Computed values

Q: What does HSE06 give for the (110) surface of Ba8Pt3Pd2 (C2/m) (15.3 Å film) (remark: doubtful: the differences between the cells may be largely numerical noise or rounding)?
A: The work function is 2.24 eV.

Q: What does PBEsol give for MgLa2Y intermetallic (No. 119)?
A: The elastic constant C13 is 24.67 GPa, the elastic constant C33 is 52.70 GPa, the elastic constant C44 is 26.40 GPa, the Poisson's ratio (Hill average) is 0.273, the longitudinal speed of sound in a polycrystal is 3.333 km/s and the transverse speed of sound in a polycrystal is 1.864 km/s.

Q: What does SOGGA give for a Mg-on-In substitution (MgIn) (site 2 of 4) in ordered In0.8Al0.2As0.2Sb0.8 (No. 1) (1 out of 12)?
A: The calculated gap between filled and empty levels is 0.000 eV.

Task: estimate the HSE06 result for TmPd2In intermetallic (No. 225).
Answer: density of states within about 0.4 eV of the Fermi level 1.330 states/eV per atom, spin polarisation near the Fermi level -70.02 % and largest spin moment on one atom 1.764 μB

Task: estimate the LDA result for CdSiSbAs (No. 24).
Answer: energy of mixing from CdSiAs2 and CdSiSb2 in the I-42d structure 24.49 meV/atom

Task: estimate the r²SCAN result for a Ca-on-Sr substitution (CaSr) in strontium platinum palladium arsenide (SrPtPd2As) (No. 12) (1 out of 6).
Answer: density of states within about 0.4 eV of the Fermi level 0.435 states/eV per atom

Q: What does LDA give for a Cl-on-F substitution (ClF) (site 2 of 3) in chromium(V) fluoride (No. 15) (1 out of 30)?
A: The net spin moment of the cell is 6 μB and the largest spin moment on one atom is 0.952 μB.

Task: estimate the PBEsol result for a neutral Y-on-In antisite defect (YIn) in BaYIn2 intermetallic (No. 123) (32-atom host supercell).
Answer: density of states within about 0.4 eV of the Fermi level 0.811 states/eV per atom

Task: estimate the PBEsol result for Ga substituting for Ge in pyrochlore Lu2Ge2O7 (Fd-3m) (1 in 8).
Answer: substitution energy 1.73 eV

Task: estimate the HSE12 result for a (110) slab of MnIr2Al3 intermetallic (No. 123) (film thickness 8.3 Å).
Answer: work function 4.90 eV

Q: What does r²SCAN give for Al2In2AsSb3 (C2)?
A: The formation energy is -0.30 eV per atom.

Q: What does r²SCAN give for a (10-11) slab of Ir4Ni intermetallic (No. 166) (film thickness 4.6 Å)?
A: The density of states within about 0.2 eV of the Fermi level is 1.633 states/eV per atom.